Simulation summary

HSE gives the Ta$_\text{Hf}$ defect in ordered Hf$_{0.5}$Zr$_{0.5}$O$_2$ [Pc] (overall spin moment 2 μB when the defect charge is -1, 1 μB when it is -2) (remark: one charge is never the lowest (negative U); from an extrapolated curve; such barriers missed their lab check, and real ones can be far lower) a classical electron-capture energy barrier from the crossing of the configuration-coordinate curves, initial charge -1 of 0.44 eV and an E$_b$ (Marcus), electron capture, q = -1 of 0.24 eV.
HSE gives the C$_\text{O}$-La$_\text{Hf}$ complex in monoclinic HfO$_2$ [P2$_1$/c] (O site surrounded by 3 Hf atoms averaging 2.08 Å away, m$_{tot}$(q = +2) = 1 μB, m$_{tot}$(q = +1) = 2 μB, q = +2 not in its ground-state configuration) (remark: it has rearranged away from the named sites; one charge is never the lowest (negative U); such barriers missed their lab check, and real ones can be far lower) a classical electron-capture energy barrier from the crossing of the configuration-coordinate curves, initial charge +2 of 0.58 eV and an E$_b$ (Marcus), electron capture, q = +2 of 0.65 eV.
DD-r2SCAN gives the Rh$_\text{Ti}$ defect in rutile TiO$_2$ (overall spin moment 3 μB when the defect charge is +2, 2 μB when it is +1) (remark: depends on the cell's size; the host also self-traps holes; from an extrapolated curve; such barriers missed their lab check, and real ones can be far lower) a classical hole capture barrier at charge +1 from the configuration coordinate diagram of 0.05 eV and a non-radiative hole-capture barrier by Marcus theory, starting from charge state +1 of 0.04 eV.
DD-r2SCAN gives the Sr$_\text{Ga}$ defect in β-Ga$_2$O$_3$ (Ga site surrounded by 6 O atoms averaging 2.00 Å away, m$_{tot}$(q = +1) = 2 μB, m$_{tot}$(q = 0) = 1 μB, q = 0 not in its ground-state configuration) (remark: the same atoms are lower as another defect; the host also self-traps holes; from an extrapolated curve; such barriers missed their lab check, and real ones can be far lower) a classical hole capture barrier at charge 0 from the configuration coordinate diagram of 0.01 eV.
HISS gives the Ge$_\text{Zn}$ defect in ZnSe (overall spin moment 0 μB when the defect charge is +2, 1 μB when it is +1) (remark: from an extrapolated curve; such barriers missed their lab check, and real ones can be far lower) a classical electron-capture energy barrier from the crossing of the configuration-coordinate curves, initial charge +2 of 0.30 eV.
DD-r2SCAN predicts that the B$_\text{C}$-Mg$_\text{Si}$ complex in 4H-SiC (C(k) and Si(k) sites, spin moment 0 μB in the -1 charge state and 1 μB in the -2 charge state, with the -1 state in a metastable geometry) (remark: such barriers missed their lab check, and real ones can be far lower) has a classical electron-capture energy barrier from the crossing of the configuration-coordinate curves, initial charge -1 of 0.84 eV, an E$_b$ (Marcus), electron capture, q = -1 of 0.89 eV, a classical hole capture barrier at charge -2 from the configuration coordinate diagram of 2.32 eV and a non-radiative hole-capture barrier by Marcus theory, starting from charge state -2 of 1.21 eV.
HSE predicts that Co on Ge's site in rutile GeO2 [P42/mnm] (net spin 1 μB at charge 0 and 0 μB at charge -1) (remark: such barriers missed their lab check, and real ones can be far lower) has a classical electron-capture energy barrier from the crossing of the configuration-coordinate curves, initial charge 0 of 1.19 eV, an E$_b$ (Marcus), electron capture, q = 0 of 1.27 eV, a classical hole capture barrier at charge -1 from the configuration coordinate diagram of 0.07 eV and a non-radiative hole-capture barrier by Marcus theory, starting from charge state -1 of 0.07 eV.
DD-r2SCAN predicts that the Be$_\text{Al}$-Vac$_\text{Al}$ complex in AlN (overall spin moment 0 μB when the defect charge is -2, 1 μB when it is -3) (remark: the spin is unsure; may be a broken-symmetry spin state; the pair isn't bound at some charges; the carrier's state changes on the way, so the curve is extrapolated; from an extrapolated curve; such barriers missed their lab check, and real ones can be far lower) has a classical electron-capture energy barrier from the crossing of the configuration-coordinate curves, initial charge -2 of 1.74 eV.
r²SCAN gives the Si$_\text{N}$-H$_\text{i}$ complex in beta-Si$_3$N$_4$ (N site surrounded by 3 Si atoms averaging 1.74 Å away, m$_{tot}$(q = -1) = 1 μB, m$_{tot}$(q = -2) = 0 μB, q = -1 not in its ground-state configuration) (remark: one charge is never the lowest (negative U); the pair isn't bound at some charges; from an extrapolated curve; such barriers missed their lab check, and real ones can be far lower) a classical hole capture barrier at charge -2 from the configuration coordinate diagram of 1.67 eV.
HISS predicts that the O$_\text{Si}$ defect in Si (overall spin moment 1 μB when the defect charge is +1, 0 μB when it is 0) (remark: it has rearranged away from the named sites; a lower electronic state was found; one vibration describes it poorly; such barriers missed their lab check, and real ones can be far lower) has a classical hole capture barrier at charge 0 from the configuration coordinate diagram of 0.05 eV.
HISS predicts that the Co$_\text{Y}$ defect in bixbyite Y$_2$O$_3$ (Y site surrounded by 6 O atoms averaging 2.28 Å away, m$_{tot}$(q = +1) = 3 μB, m$_{tot}$(q = 0) = 4 μB, q = +1 not in its ground-state configuration) (remark: the same atoms are lower as another defect; the host also self-traps holes; such barriers missed their lab check, and real ones can be far lower) has a classical hole capture barrier at charge 0 from the configuration coordinate diagram of 0.00 eV and a non-radiative hole-capture barrier by Marcus theory, starting from charge state 0 of 0.02 eV.
r²SCAN predicts that the P$_\text{O}$ defect in ZnO (overall spin moment 1 μB when the defect charge is +6, 0 μB when it is +5) (remark: it has rearranged away from the named sites; the same atoms are lower as another defect; an unsure charge correction; one vibration describes it poorly; one charge would lose its carrier to a band; such barriers missed their lab check, and real ones can be far lower) has a classical electron-capture energy barrier from the crossing of the configuration-coordinate curves, initial charge +6 of 1.33 eV and a classical hole capture barrier at charge +5 from the configuration coordinate diagram of 0.88 eV.
r²SCAN gives N on O's site in HfSiO4 [I41/amd] (net spin 2 μB at charge +3 and 1 μB at charge +2, in a metastable form at charge +2) (remark: one charge is never the lowest (negative U); the same atoms are lower as another defect; the spin is unsure; such barriers missed their lab check, and real ones can be far lower) a classical hole capture barrier at charge +2 from the configuration coordinate diagram of 0.10 eV.
HSE gives the C$_\text{i}$ defect in baddeleyite (ZrO$_2$) (overall spin moment 0 μB when the defect charge is +2, 1 μB when it is +1) (remark: one charge is never the lowest (negative U); the host also self-traps holes; such barriers missed their lab check, and real ones can be far lower) a classical hole capture barrier at charge +1 from the configuration coordinate diagram of 0.69 eV and a non-radiative hole-capture barrier by Marcus theory, starting from charge state +1 of 0.90 eV.
DD-r2SCAN predicts that the N$_\text{O}$-Si$_\text{Ga}$ complex in InGaZnO$_4$ [P2/m] (no cation disorder, O site with first shell of 2 Ga + 2 Zn at mean distance 2.03 Å, net spin moment 1 μB in charge state +3 and 0 μB in charge state +2) (remark: the pair isn't bound at some charges; the carrier changes its orbital on the way; from an extrapolated curve; such barriers missed their lab check, and real ones can be far lower) has a classical hole capture barrier at charge +2 from the configuration coordinate diagram of 0.04 eV.
HSE gives Ag on Ga's site in CuAu-I ordered InGaAs2 [P-4m2] (net spin 0 μB at charge 0 and 1 μB at charge -1) (remark: the spin is unsure; such barriers missed their lab check, and real ones can be far lower) a classical electron-capture energy barrier from the crossing of the configuration-coordinate curves, initial charge 0 of 0.75 eV, an E$_b$ (Marcus), electron capture, q = 0 of 0.99 eV and a non-radiative hole-capture barrier by Marcus theory, starting from charge state -1 of 0.03 eV.